r2SCAN+rVV10 run on bare NiSi (010) substrate (Pnma axes, b < a, c), surface Ni atom (bonded to 4 Si, and to C and Ga of the adsorbate; 0.5 Å above the adsorbate-free surface's top heavy atom) beside intact adsorbed GaMe3, coverage 0.89 per nm² (remark: the thin slab distorts; the surface is metastable, as it has a lower form; at best metastable, as a reacted form is lower) finished: shortest Ni–Si bond = 2.31 Å, longest Ni–Si bond length = 2.40 Å, length of the Ni-C bond to the adsorbed species = 2.10 Å, length of the Ni-Ga bond to the adsorbed species = 2.50 Å